DFT results

1. ordered In1.5Al0.5Te3 (Cm, monoclinic): rVV10 (remark: without LO-TO splitting) top optical phonon 348 cm-1
2. ordered Ge0.875Si0.125 (Cm, monoclinic): PBEsol (remark: without LO-TO splitting) top optical phonon 383 cm-1